diamond cubic silicon, defect pair of a substitutional boron atom and a substitutional gold atom, q = +1, C3v / RPBE at r2SCAN's lattice / mean distance from B to 3 Si neighbours (for the defect's B, 64-site cell, one k-point) 2.054 Å
4H-silicon carbide, defect pair of a chlorine dopant on a carbon site and a boron dopant on a carbon site, 4H, q = +2, Cs symmetry / r2SCAN / mean distance from B to 3 Si neighbours (for the defect's B) 1.889 Å / net spin moment 0 μB